When Pd₁₃B₂(120) (P1̄) is calculated with r2SCAN meta-GGA, the γ_surf is 1.64 J/m2.
We ran r2SCAN+rVV10 on rubidium molybdate(013) (Pnma) and found that its γ_surf is 0.36 J/m2.
When the (111) surface of SrPt2Zn4 (P42/mnm) is calculated with r2SCAN meta-GGA, the γ_surf is 1.08 J/m2.
We ran r2SCAN+rVV10 on Cd₃PdRb(100) (Imma) (remark: perhaps lowered by a distortion) and found that its γ_surf is 0.63 J/m2.